Computed values

| crystal | space group | system | theory | result |
|---|---|---|---|---|
| Ga3AlB2N6 | Amm2, No. 38 | pressure: 1 GPa | vdW-DF-cx | electron band mass 0.32 m0 |
| HfZrTiS6 | R3, No. 146 | cell parameters taken from HfZrTiSe6 | PBE+D3(BJ) | calculated minimum direct band gap 1.060 eV |
| Zn3InGaO6 | R3m, No. 160 | - | r2SCAN | average volume per atom 11.7 Å3/atom |
| RuNiBi2 | P-3m1, No. 164 | +0.8% equibiaxial strain in (0001) | MACE-MPA-0 (machine-learned potential) | strain energy 0.968 meV atom⁻¹; mean biaxial stress (tension positive) 0.956 GPa |